DFT results

* AgLaBaSe$_2$S (Cmcm), lanthanum-site zirconium (ZrLa): r2SCAN+rVV10 with HSE06 band edges (remark: further charges may be stable) (1+/0) defect level above the top of the valence band 1.80 eV, (1+/0) defect level below the bottom of the conduction band 0.51 eV
* ferroelectric orthorhombic hafnium oxide, palladium interstitial (Pd$_\text{i}$): r2SCAN with HSE06 band edges (remark: further charges may be stable) (0/2-) defect level above the top of the valence band 4.74 eV, (0/2-) defect level below the bottom of the conduction band 1.34 eV, (2-/3-) defect level above the top of the valence band 5.22 eV, (2-/3-) defect level below the bottom of the conduction band 0.86 eV, (3-/4-) defect level above the top of the valence band 5.75 eV, (3-/4-) defect level below the bottom of the conduction band 0.33 eV